Calculated properties

1. monoclinic HfO2, nitrogen-aluminum pair (N_O–Al_Hf), charge +3, spin 1/2, on the O site with 3 Hf at a mean 2.08 Å, about C1 symmetry, nucleus: Hf with 7 O at 2.05 to 2.29 Å, 3.21 Å from the atom with the most spin: HSE06 hybrid DFT (remark: the isotropic part lacks core polarization) ¹⁷⁷Hf Fermi contact hyperfine interaction 27.4 MHz, axial hyperfine constant b of hafnium-177 with A∥ = a + 2b 2.94 MHz